First-principles data

With r²SCAN, we obtain for a Zn-for-Ga substitution (site 3 of 4) in Al$_{2}$As$_{3}$Ga$_{4}$N$_{3}$ [P3m1] (1/12 substitution) a density of electronic states g(E) within roughly 0.4 eV on either side of the Fermi level of 0.073 states/eV per atom.

Calculations on C$_{3}$NTi$_{4}$ [Pm$\bar{3}$m] with GGA-PBE yield a density of electronic states g(E) within roughly 0.4 eV on either side of the Fermi level of 0.238 states/eV per atom.